r2SCAN meta-GGA run on ditantalum nitride (Ta₂N) in No. 162, phosphorus dopant on a nitrogen site (P_N) (site 2 of 2), 1 in 9 finished: DOS near EF (about ±0.4 eV) = 0.372 states/eV per atom
GGA-PBEsol run on Fe₃As in No. 223, lead dopant on an arsenic site (Pb_As), 1 in 8 finished: DOS near EF (about ±0.4 eV) = 0.693 states/eV per atom, spin polarization near the Fermi level = -33.86 %, total spin magnetic moment of the cell = 55.38 Bohr magnetons, largest atomic spin magnetic moment = 2.342 Bohr magnetons
r²SCAN+SOC run on Pt₈LaCa₃ in No. 8 finished: DOS near EF (about ±0.4 eV) = 0.566 states/eV per atom
GGA-PBEsol run on Pt₂MoSi₃ in No. 26 finished: DOS near EF (about ±0.4 eV) = 0.206 states/eV per atom
r²SCAN+SOC run on IrBa₂O₆ in No. 225, neutral barium interstitial (Baᵢ), 72-atom cell finished: DOS near EF (about ±0.4 eV) = 0.530 states/eV per atom
vdW-DF-C09 run on Ta2CN in P-6m2, neutral C-on-N antisite, 32-atom cell finished: DOS near EF (about ±0.4 eV) = 0.538 states/eV per atom
GGA-PBEsol run on CuRa₂PoO₆ in No. 225, antimony dopant on a polonium site (Sb_Po), 1 in 4 finished: DOS near EF (about ±0.4 eV) = 0.406 states/eV per atom
HSE06 hybrid DFT run on SnSi7C2 in Cm, neutral C vacancy (next to 2 Si), 30-atom cell finished: DOS near EF (about ±0.4 eV) = 0.170 states/eV per atom
r2SCAN meta-GGA run on In3Ga3As2Sb4 in C222 finished: DOS near EF (about ±0.4 eV) = 0.373 states/eV per atom
HISS run on Sc3TaNb2C6 in C2/m, neutral Nb-on-Sc antisite (site 2 of 2), 36-atom cell finished: DOS near EF (about ±0.4 eV) = 0.114 states/eV per atom
HSE12 run on Sn₄SbAs₂ in No. 121 finished: DOS near EF (about ±0.4 eV) = 0.261 states/eV per atom
AM05 run on Heusler MnCo2Si in Fm-3m, Ge substituting for Mn, 1 in 8 finished: DOS near EF (about ±0.4 eV) = 0.423 states/eV per atom, spin polarization near the Fermi level = 38.27 %, total spin magnetic moment of the cell = 37.02 Bohr magnetons, largest atomic spin magnetic moment = 2.988 Bohr magnetons
DFT-LDA run on Zn₂AgZr in No. 63 finished: DOS near EF (about ±0.4 eV) = 0.519 states/eV per atom
HSE06 hybrid DFT run on LaNi6Si4 in P-6m2, In substituting for Si (9-fold site), 1 in 12 finished: DOS near EF (about ±0.4 eV) = 0.408 states/eV per atom
r2SCAN meta-GGA run on CuPt₆Hf in No. 123, neutral interstitial hydrogen atom (Hᵢ), 32-atom cell finished: DOS near EF (about ±0.4 eV) = 0.693 states/eV per atom
HSE06 hybrid DFT run on Pb₈ScZr₇ in No. 8 finished: DOS near EF (about ±0.4 eV) = 0.357 states/eV per atom
r2SCAN meta-GGA run on NiCo₃Fe₄B₄ in No. 38, molybdenum dopant on an iron site (Mo_Fe) (site 2 of 3), 1 in 12 finished: DOS near EF (about ±0.4 eV) = 0.572 states/eV per atom, spin polarization near the Fermi level = -45.76 %, total spin magnetic moment of the cell = 39.17 Bohr magnetons, largest atomic spin magnetic moment = 2.612 Bohr magnetons
HSE06 hybrid DFT run on TiW₂Si₂C₅ in No. 156, aluminum dopant on a silicon site (Al_Si) (site 2 of 2), 1 in 8 finished: DOS near EF (about ±0.4 eV) = 0.255 states/eV per atom
HSEsol run on TaZr₅N₆ in No. 6, sulfur dopant on a nitrogen site (S_N) (next to 1 Ta and 5 Zr), 1 in 12 finished: DOS near EF (about ±0.4 eV) = 0.276 states/eV per atom
r2SCAN meta-GGA run on IrRhNiAl3 in P3m1, neutral Ni vacancy, 36-atom cell finished: DOS near EF (about ±0.4 eV) = 0.414 states/eV per atom
optB88-vdW run on Mo₃TaS₇Se in No. 156 finished: DOS near EF (about ±0.4 eV) = 0.198 states/eV per atom
DFT-LDA run on ZrSc₂S₃ in No. 194 finished: DOS near EF (about ±0.4 eV) = 0.486 states/eV per atom
r²SCAN+SOC run on InCuPd₂ in No. 156, lithium dopant on a palladium site (Li_Pd) (next to 3 In and 9 Pd), 25% Li finished: DOS near EF (about ±0.4 eV) = 0.435 states/eV per atom
r2SCAN meta-GGA run on MAX-phase InZr₂N, boron dopant on a nitrogen site (B_N), 1 in 8 finished: DOS near EF (about ±0.4 eV) = 0.375 states/eV per atom